Calculated properties

compound  symmetry  functional  remark  result  experiment
YPaO₄  I4₁/amd, #141  r2SCAN, of the electrons alone, at long wavelengths  -  real part of the refractive index 2.240; birefringence 0.049  -
Hg₃TaS₂  R3m, #160  optB86b-vdW  -  net magnetization 0.00 Bohr magnetons per atom  -
AsSBr  Ama2, #40  optB86b-vdW  -  net magnetization 0.00 Bohr magnetons per atom  -
α-cristobalite GeO2  P41212  DFT (r2SCAN)  -  formation energy -1.75 eV atom⁻¹  GeO2 (amorphous): formation enthalpy -128.3 kcal/mol (298 K, glass)
Hg₂WO₄  C2/c, #15  DD-r2SCANH with spin-orbit coupling  -  calculated band gap 3.23 eV  -
La₃PtCd₅  P6̄2m, #189  DFT-PBEsol  -  calculated band gap 0.00 eV  -
Cs₂HfI₆  Fm3̄m, #225  an optimally tuned hybrid (PBE-based)  -  SR exact-exchange weight from optimal tuning 45.0 %; second central moment of the Wannier function used in the tuning procedure 2.71 Å²  -
Ba₂ThSnO₆  C2/m, #12  r2SCAN+rVV10  -  atomic volume 16.1 Å^3/atom  -
Ac₂NiPd  C2/m, #12  DFT (r2SCAN)  -  density 9.58 g cm⁻³; cohesive energy of the solid 4.45 eV atom⁻¹; N(EF) 0.65 per eV per atom  -
CsNaAu  Cmcm, #63  DFT (r2SCAN)  -  solar absorptance αs (flat surface) 70 %; daylight transmittance at a film thickness of 200 nm 3 %; second-largest principal plasma energy ħω_p as a fraction of the largest 0.87  -
columbite-type ZrTi₂O₆  -  DFT (r2SCAN)  -  calculated band gap 3.61 eV  -
NbH  Cccm, #66  DFT (r2SCAN)  -  atomic volume 10.4 Å^3/atom  -
BSeS  Aea2  DFT (r2SCAN)  -  density 3.76 g cm⁻³; energy relative to competing phases 235 meV/atom; cohesive energy of the solid 3.99 eV atom⁻¹  -
KAsO₂  Ama2, #40  hybrid DFT (HSE06)  -  calculated band gap 5.22 eV  -
La₂CBr  P3̄m1, #164  DFT (r2SCAN)  -  largest atom-resolved magnetic moment 0.09 μB; magnetization 0.07 T; absolute spin polarisation at the Fermi level 27 %  -
scheelite ThGeO₄  -  DFT (r2SCAN)  -  density 7.99 g cm⁻³; energy relative to competing phases -8 meV/atom; cohesive energy of the solid 6.55 eV atom⁻¹  density 8.05 g/cm³ (scheelite (α), X-ray density)
LaInTe₂  R3̄m, #166  derived from perturbation theory for the dielectric response (r2SCAN)  -  maximum principal refractive index n_max 3.22; ⟨Z*⟩(In) 2.48 e  -
CaInSe2  P4/nmm  DFT-PBEsol  -  formation energy -1.22 eV atom⁻¹  -
TmPt₂Al  P6₃/mmc, #194  DFT (r2SCAN)  4f moments left out  net magnetization 0.00 Bohr magnetons per atom  -
GaSeCl  Pnnm, #58  hybrid DFT (HSE06)  -  calculated smallest direct gap 3.73 eV  -
SrRh₂BP  P4/nmm, #129  DFT (r2SCAN)  -  atomic volume 17.1 Å^3/atom  -
Hf₃TiN₂Cl₄  P3m1, #156  r2SCAN+rVV10  -  solar absorptance αs (flat surface) 51 %; −Re(ε)/Im(ε) at a wavelength of 633 nm 0.00; reflectance R at λ = 633 nm 45 %; 633 nm reflectivity contrast between light polarizations 19 points  -
RbMnSe₂  I4̄m2, #119  DFT (r2SCAN)  -  square root of the Fermi-surface average of v_F² 3.65 10⁵ m/s; ωp↑² − ωp↓² (↑ majority spin, ↓ minority spin) 5.2 eV²  -
vacancy-ordered double perovskite Rb2ZrCl6  Fm-3m  r2SCAN+rVV10  -  density 3.10 g cm⁻³; energy relative to competing phases -133 meV/atom; cohesive energy of the solid 4.07 eV atom⁻¹  density 2.94 g/cm³ (298 K)
MgIn₂SnAs₄  I4̄2m, #121  HSE06 with spin-orbit coupling  -  calculated band gap 0.80 eV  -
TaVO₅  Cmcm, #63  DFT (r2SCAN)  -  high-frequency dielectric constant ε∞ 4.23; lowest zone-centre optical mode frequency 22 cm^-1; top of the phonon spectrum at Γ with the LO–TO correction applied 1071 cm^-1; lowest polar phonon frequency 22 cm^-1  -
Co₃SiP₅  Pmn2₁, #31  DFT (r2SCAN)  -  atomic volume 12.9 Å^3/atom  -
Ti₂CdC MAX phase  -  DFT (r2SCAN)  -  minimum over directions of the r2SCAN phonon-limited resistivity ρ at 300 K 11.92 micro-ohm cm; ρ_max/ρ_min over crystal directions in r2SCAN 5.31; phonon-limited resistivity at 77 K from the Ziman formula (r2SCAN) 2.09 micro-ohm cm; phonon-limited temperature coefficient of resistivity α (r2SCAN, 300 K) 0.40 % per K; Drude relaxation time at 300 K 17.2 fs; unscreened plasma frequency ωp from the r²SCAN functional 4.18 eV  -
Li₂PtAl  F4̄3m, #216  DFT (r2SCAN)  -  calculated band gap 0.00 eV  -
SnSO₄  Pnma, #62  r2SCAN+rVV10 with independent particles and HSE06's gap  -  IPA optical dielectric constant 3.46; Abbe number Vd 35.5; spread in the absorption edge across light polarizations 0.29 eV; α(589 nm) 0.00 per μm  -
LiAl(CN₂)₂  C2/m, #12  r2SCAN+rVV10  -  atomic volume 9.6 Å^3/atom  -
Li₃PS₄  R3m, #160  a fit to the RPA's screening (on r2SCAN's bands)  -  screening parameter μ 1.23 Å⁻¹  -